SiO2 on Si0.5Ge0.5(001) strained to Si, Si dangling bond (backed by two Si and one Ge, a centre of the Pb family) near the interface, 0.9 Å into the Si0.5Ge0.5 from interface 1, total charge -1, reaction: Si-H + H in a bond of the channel → bare Si + H2 by HISS (remark: one path at one site in one model; the bonds that change differ from those named; the same calculation in HSE06 missed its lab check) => energy of the initial state relative to the neutral dangling bond alone, H2 in the gas and an electron at the conduction edge of Si0.5Ge0.5 -0.37 eV, energy of the transition state relative to the neutral dangling bond alone, H2 in the gas and an electron at the conduction edge of Si0.5Ge0.5 0.74 eV